Calculated properties

formula; space group; case; theory; remark; result; lab value
wurtzite Al0.83Sc0.17N containing 16.7 at.% gallium relative to total cations; -; zero external stress, random alloy modelled by one Al32Sc8Ga8N48 SQS; PBEsol; the same calculation in r2SCAN+rVV10 missed its lab check; k_t² 10.4 %; -
rutile NbO2; P42/mnm; r2SCAN structure; r²SCAN+SOC + Boltzmann transport with a constant mean free path; "the same calculation in r2SCAN missed its lab check; the lattice has imaginary phonons at 295 K in one or more functionals; so anisotropic that a polycrystal's value can lie far from the mean"; "initial slope dρ_H/dB of the ordinary Hall resistivity for B ∥ a at 295 K (negative if electron-like) -1.99 ×10⁻¹⁰ m³/C; weak-field ordinary Hall constant at 295 K for a c-axis field (positive if hole-like) -0.577 ×10⁻¹⁰ m³/C; orientationally averaged weak-field ordinary Hall coefficient at 295 K -1.52 ×10⁻¹⁰ m³/C"; -
amorphous InGaZnO4 of low density (5.24 g/cm³); -; "O atom (neighbours Ga at 1.92 Å (which has 4 O), Ga at 1.94 Å (4 O), Zn at 2.00 Å (3 O), Zn at 2.34 Å (4 O); 2.68 Å from the defect) at an O vacancy (charge 0; the missing O was bonded to 2 In and 2 Zn; nearest metals In at 1.7 Å, Zn at 1.9 Å, In at 2.1 Å, Zn at 2.1 Å and Ga at 3.4 Å)"; HSE06 on r²SCAN geometries; "such values missed their lab check; a learned potential made the glass"; "C_Q (e²qQ/h) of ¹⁷O 3.46 MHz; η (EFG) 0.40"; -
a-In–Ga–Zn–O with cation ratio In:Ga:Zn = 5:1:3; -; "O atom (bonded to 2 In and 2 Zn; 3.31 Å from the defect) at an O vacancy holding one H (charge +1; as H on metal; the missing O was bonded to 1 Ga and 2 Zn; nearest metals Ga at 1.9 Å, Zn at 2.0 Å, Zn at 2.3 Å, In at 3.0 Å and Ga at 3.4 Å)"; r2SCAN; "not checked against measurements; a learned potential made the glass; without the cell's charged background, about 0.2 eV higher per unit of positive charge; with the core hole its sign may differ"; "initial-state O 1s core-level binding energy shift relative to the O average in the defect-free film 0.08 eV; O 1s BE shift (initial state only, same atom, defective minus pristine) 0.08 eV"; -
clean C54-TiSi2(001); -; "Ru atom (in O4Ru; bonded to 4 O, and to Si and 2 Ti of the surface) of reacted RuO4 (split into O3Ru (on Si and Ti) and O (on Si and Ti)), coverage 0.64 × 10¹⁴ cm⁻²"; RPBE ΔSCF on r²SCAN+rVV10 geometries; "not checked against measurements; the thin slab distorts; the surface is metastable, as it has a lower form; other products may be lower; less sure for a transition metal in a compound"; Ru 3d5/2 BE shift from Ru with 4 bonded O neighbors in RuO4 vapor (WF of the adsorbate-free surface added) -11.55 eV; -
amorphous Al2O3 surface with an OH density of 7.2 nm⁻²; -; "reaction O-H* + AlMe3 → O-AlMe2* + CH4 (AlMe3 = trimethylaluminium) at a full inhibitor layer of acetic acid (bound by AcOH + OH* → C2H3O2* + H2O; 5.4 per nm²), less one molecule per cell,, slab cell with a surface area of 1.11 nm²"; optB88-vdW//r²SCAN+rVV10; "not checked against measurements; one patch of a glass that a learned potential made; the reference layer relaxed to a lower form; the slab has a lower form"; "ΔE, separated reactants → adsorbed products -2.45 eV; energy of the separated products relative to the separated reactants -2.29 eV"; -
TiN(100) at zero adsorbate coverage; -; etch step HCl(g) → Cl (on 1 Ti) + H (on 1 N) (HCl splitting its H-Cl bond, starting over Ti and N), A = 1.16 nm² per surface cell; RPBE//r²SCAN+rVV10; "not checked against measurements; its electronic state is in doubt"; energy change from the separated reactants to the product -0.77 eV; -
scandium-doped GaN, hexagonal BN-like polymorph with planarity enforced, 50% cation-site doping; -; in-plane lattice fixed to that of wurtzite (0001) at +1% biaxial strain, one Ga24Sc24N48 special quasirandom structure; LDA; not checked against measurements; relative energy with respect to the wurtzite film 102.6 meV per formula unit; -
(2×1)-reconstructed Si(100) surface with each dimer atom capped by one H; -; "C atom (in C9H24HfN3; bonded to 3 H and C; one of 3 alike) of the adsorbed product of the step Si-H* + Hf(NEtMe)4 → Si-Hf(NEtMe)3* + HNEtMe, coverage 0.85 × 10¹⁴ cm⁻²"; r²SCAN ΔSCF on r²SCAN+rVV10 geometries; "its lab check passed, but had no case like this; the product may have lower forms"; C 1s XPS peak position on a binding-energy scale zeroed at the adsorbate-free surface's vacuum level and calibrated with one measured line 290.09 eV; -
an O vacancy with added 2 H near the interface of amorphous SiO2 on amorphous InGaZnO4 (model 2); -; 5.7 Å into the amorphous SiO2 from interface 1; HISS; "one site in one model; the passivant doesn't stay bonded at the defect; not checked against measurements"; total detachment energy of 2 H to free atoms at unchanged charge state +2 4.61 eV; -
alpha-quartz SiO2; P3221; beryllium incorporated on the silicon sublattice, charge -1, spin 1/2, about C1 symmetry, nucleus: Si with 4 O at 1.61 to 1.63 Å, 3.51 Å from the atom with the most spin; HSE06; the isotropic part lacks core polarization; "eigenvalue of A(²⁹Si) closest to zero 11.8 MHz; ²⁹Si A-tensor principal component of second-largest magnitude 17.0 MHz; largest-magnitude principal value of the ²⁹Si hyperfine tensor 17.4 MHz"; -
Mo–Ru pair (neutral atoms, isolated); -; lowest of the calculated electronic states; scalar-relativistic r²SCAN; -; "energy of the HOMO with the atoms 0.7 Å apart -3.94 eV; energy of the HOMO with the atoms 0.8 Å apart -4.25 eV; energy of the HOMO with the atoms 0.9 Å apart -4.12 eV; energy of the HOMO with the atoms 1 Å apart -4.13 eV; energy of the HOMO with the atoms 1.1 Å apart -3.65 eV; energy of the HOMO with the atoms 1.2 Å apart -3.49 eV"; -
Mo(110)-(2×1) with 0.5 ML of O in threefold hollow sites; -; "surface Mo atom (bonded to 14 Mo; 3.4 Å below the surface's top heavy atom; one of 16 alike)"; r²SCAN on r²SCAN+rVV10 geometries; -; "net Bader charge of the molybdenum atom in the ground state 0.04 e; atoms-in-molecules (AIM) charge on Mo with the core vacancy present and its charge counted -0.47 e; spread of initial-state Mo 3d5/2 binding-energy shifts over like sites (maximum minus minimum) 0.07 eV"; -
(110) Ta surface; Im-3m; non-reconstructed; PBEsol; not checked against measurements; surface energy 2.59 J m⁻²; Ta (Im-3m): mean surface energy = 2.5 J/m² (solid at melting point)
Si–Mn pair (neutral atoms, isolated); -; lowest-energy spin-unrestricted solution found; scalar-relativistic r²SCAN; -; "2M_S at R = 0.15 Å 1; 2M_S at R = 0.2 Å 1; 2M_S at R = 0.25 Å 1; 2M_S at R = 0.3 Å 1; 2M_S at R = 0.35 Å 1; 2M_S at R = 0.4 Å 1"; -
amorphous HfO2 surface with an OH density of 6.7 nm⁻²; -; "reaction C5H13O3Si* + H2 → C5H14O3Si + H* at a full inhibitor layer of trimethoxy(propyl)silane (bound by Si(nPr)(OMe)3 + H* → SiC5H13O2* + CH4O; 2.5 per nm²), slab cell with a surface area of 1.19 nm²"; HSE06-D3(BJ)//r²SCAN+rVV10; "r2SCAN+rVV10 missed its lab check on layers' densities and losses; a higher saddle may lie on the way; an approximate top, which may be no true saddle; an unconfirmed saddle; one patch of a glass that a learned potential made; the reference surface relaxed to a lower form; the saddle may be that of another motion"; "reaction barrier from the adsorbed state 1.56 eV; ΔE_TS (vs. separated reactants) 1.50 eV"; -